HSE03 gives BiAgSF$_{2}$ (110) (space group Cmcm, no. 63) (11.0 Å thin film) an ionization potential of 6.61 eV.

PBEsol gives Mg$_{2}$Si$_{3}$O$_{8}$ (110) (space group C2/m, no. 12) (14.2 Å thin film) an ionization potential of 7.13 eV.

r²SCAN predicts that GaHg$_{2}$CsSe$_{4}$ (001) (space group I222, no. 23) (4.6 Å thin film) has an ionization potential of 5.68 eV.

r²SCAN+rVV10 predicts that the (10-10) surface of BaV2CoO8 (space group P-3) (13.4 Å film) has an ionization potential of 7.31 eV.

HSE06+D3 predicts that a sheet of CuB2C8N8 (space group C2/m) (1 layer) has an ionization potential of 10.75 eV.

PBEsol gives the (100) surface of Cs2AgCuBr6 (space group I4/mmm) (3.7 Å film) an ionization potential of 5.96 eV.

PBEsol predicts that AlHg$_{2}$AgSe$_{4}$ (100) (space group I-42m, no. 121) (15.0 Å thin film) has an ionization potential of 5.91 eV.

r²SCAN+D3(BJ) predicts that a free-standing 2D crystal of stannic selenide (space group R-3m, no. 166) (1L nanosheet) has an ionization potential of 6.33 eV.

mTASK gives a free-standing 2D crystal of ordered Hf$_{0.75}$Zr$_{0.25}$S$_{0.5}$Se$_{1.5}$ (space group Pm, no. 6) (1L nanosheet) an ionization potential of 6.08 eV.

HSE06 gives GaHg$_{2}$CsTe$_{4}$ (001) (space group I222, no. 23) (4.7 Å thin film) an ionization potential of 5.68 eV.

HSE06 gives the (110) surface of InCu3O2 (space group Cmce) (9.2 Å film) an ionization potential of 4.92 eV.

optB86b-vdW predicts that a neutral Se vacancy in a sheet of WMoS3Se (36-atom cell) (remark: doubtful) has an ionization potential of 6.00 eV.

PBEsol predicts that K$_{2}$RbCl$_{3}$ (010) (space group Immm, no. 71) (6.4 Å thin film) has an ionization potential of 6.15 eV.

HSE06@PBE predicts that Cs$_{2}$Te$_{3}$ (110) (space group Cmc2$_{1}$, no. 36) (6.9 Å thin film) has an ionization potential of 4.43 eV.

PBEsol predicts that the (10-10) surface of Zn3S2Se (space group P31m) (11.5 Å film) has an ionization potential of 5.96 eV.

HSE06 gives dimagnesium silicate (010) (space group Fddd, no. 70) (7.0 Å thin film) an ionization potential of 8.28 eV.

r²SCAN predicts that Ba$_{2}$H$_{3}$I (11-20) (space group P-3m1, no. 164) (4.4 Å thin film) has an ionization potential of 4.66 eV.

WC predicts that ordered Cd$_{0.5}$Hg$_{0.5}$Te (001) (space group Pnma, no. 62) (6.0 Å thin film) has an ionization potential of 4.56 eV.

r²SCAN gives BiMoO$_{4}$ (010) (space group Pnc2, no. 30) (5.4 Å thin film) an ionization potential of 4.32 eV.

LDA gives La$_{2}$OSe$_{2}$ (100) (space group Cmc2$_{1}$, no. 36) (8.3 Å thin film) an ionization potential of 4.67 eV.

HISS predicts that the (110) surface of ZrMoO4 (space group I41/amd) (7.0 Å film) has an ionization potential of 5.45 eV.

HSE06 predicts that the (001) surface of ZrSi2O6 (space group C2/c) (10.2 Å film) has an ionization potential of 7.72 eV.

HSE06+D3 gives a free-standing 2D crystal of ordered HfS$_{1.25}$Se$_{0.25}$Te$_{0.5}$ (space group Pm, no. 6) (layer count 2) (remark: doubtful) an ionization potential of 5.28 eV.

r²SCAN+D3(BJ)-ATM gives GaSn$_{2}$CuO$_{4}$ (100) (space group C2/m, no. 12) (16.9 Å thin film) an ionization potential of 4.55 eV.